Computed values

The inversion domain boundary of the type IDB* on (10-10) in GaN (space group P63mc) (with 2×10²⁰ free holes per cm³) was studied in HSE06 on r2SCAN geometries (remark: not checked against measurements; the cell has little or no gap), where its fault energy per unit area equals 308 mJ/m².
Within r2SCAN+SOC, orthorhombic LiIr3 (space group #44) (crystal structure from r2SCAN, cell edges a, c, b in order of increasing length) is found to have a G/A (ballistic) across (111) of 1.02 ×10¹⁵ S/m².
the aqueous conversion of [VOF(H2O)4]⁺ (distorted octahedral, doublet) to [VOF(H2O)3]⁺ (square pyramidal, doublet) (water gained or lost referenced to the liquid) was studied in ωB97M-V/SMD//B3LYP-D4 with no outer waters (remark: not checked against measurements), where its ΔG° at 25 °C equals 9.5 kJ mol⁻¹.
Within scalar-relativistic r2SCAN, an isolated system of one neutral chromium atom and one neutral iodine atom (in the lowest electronic state located) is found to have a HOMO level at 2.2 Å separation of -4.82 eV.
the reaction MoCpN(CO)2* → MoN(CO)2* + (Cp)* on Mo(110) was studied in r2SCAN+rVV10//rev-vdW-DF2 (remark: the same calculation in rev-vdW-DF2 missed its lab check; only an estimate, as no saddle converged), where its intrinsic activation energy of the surface step, from the adsorbed reactant equals 2.35 eV.
Within r²SCAN, Si3Ge (P-4m2) with P on 3.12% of the Ge sites (3.8×10²⁰ cm⁻³) (ordered alloy, periodic array of neutral dopants, at the undoped r2SCAN lattice, no spin-orbit coupling) (remark: not checked against measurements; the sampled k-points may miss some valleys) is found to have an electron Fermi energy referenced to the conduction band edge of 0.295 eV.
Within r2SCAN+rVV10, the etch step (*Ge)2(*GeF)SiF + HF(g) → (*Ge)2SiF2 + *GeHF (HF breaking the Si-Ge dimer bond; Ge in place of three of the site's Si neighbours) on (2×1) Si(100) with F on every dimer atom, one each (1.18 nm² surface cell) is found to have a ZPE(TS) − ZPE(adsorbed state) of -0.08 eV, a zero-point correction to the apparent activation barrier, measured from the separated reactants of 0.00 eV, a ZPE correction to E_ads before reaction of 0.08 eV and a zero-point contribution to the reaction energy, referenced to the separated reactants and taken to the product of 0.03 eV.
intergranular diffusion of Ge in fcc Au along the (321)[-111] symmetric tilt CSL boundary (Σ7) was studied in RPBE (remark: the same calculation in r2SCAN missed its lab check), where its relative energy of substitutional Ge, referenced to the most stable Ge state there equals 0.00 eV, its relative energy of the substitutional Ge–vacancy pair on Au sites, referenced to the most stable Ge state there equals 0.18 eV and its ΔE of the Ge interstitial or interstitialcy vs. the most stable Ge configuration there equals 0.34 eV.